| compound | system | method | W–F bond distance [Å] | distance between tungsten and the coordinated water oxygen [Å] |
|---|---|---|---|---|
| water-solvated [WF<sub>4</sub>(H<sub>2</sub>O)<sub>2</sub>] complex | octahedral, spin multiplicity 3 | B3LYP-D4/C-PCM with no outer waters | 1.950 | 2.155 |